Simulation summary

With r²SCAN+rVV10, we obtain for a substitutional Mn impurity at the Mg site in Mg2O4Si (space group Fd-3m) (1-in-16 replacement) a net spin magnetic moment per cell of 5 Bohr magnetons and a maximum site-projected spin moment of 4.310 Bohr magnetons.